DFT results

[PBEsol] BaSr2O3 (space group C2/m) (remark: doubtful): average electron effective mass = 0.51 mₑ
[r2SCAN] Ga2AlN2P (space group Imm2), (010) biaxial strain, ε = +0.5%: lattice constant a = 3.413 Å, cell length b = 10.11 Å, unit-cell edge length c = 4.817 Å, density = 4.505 g/cm^3, average nearest-neighbor distance = 1.992 Å, d_min(Ga–first shell) = 1.974 Å